Mn$_{7}$Se$_{8}$ (C2/m, #12) by PBEsol => magnetization M 0.26 μB per atom
Ni$_{3}$VO$_{5}$ (P$\bar{1}$, #2) by r²SCAN+U => magnetization M 0.00 μB per atom
SrP$_{3}$ (C2/m, #12) by r2SCAN => magnetization M 0.00 μB per atom
V12Cu3Ga4AlN4 (P1) by r2SCAN => magnetization M 0.00 μB per atom
Ba$_{2}$HfOS$_{3}$ (Pnnm, #58) by r2SCAN => magnetization M 0.00 μB per atom
TlTcO$_{3}$ (Pm$\bar{3}$m, #221) by r2SCAN => magnetization M 0.00 μB per atom
Sc$_{2}$OsCd (Pm$\bar{3}$m, #221) by r²SCAN+rVV10 => magnetization M 0.00 μB per atom
Zn$_{3}$In$_{2}$N$_{4}$ (R$\bar{3}$m, #166) by r2SCAN => magnetization M 0.00 μB per atom